(101) surface of α-cristobalite SiO₂ with NH₂ at a coverage of 4.9 nm⁻², surface N atom (bonded to H and Si, and to Al of the adsorbate; level with the adsorbate-free surface's top heavy atom) beside the adsorbed product of the step N-H* + AlCl3 → N-AlCl2* + HCl, 0.61 nm⁻² coverage; r2SCAN on r2SCAN+rVV10 geometries (remark: one of several forms of this termination; the surface is metastable, as it has a lower form; the product may have lower forms); Bader atomic charge q(N) in the electronic ground state: -1.97 e; N Bader charge (core-hole state, incl. hole charge): -1.52 e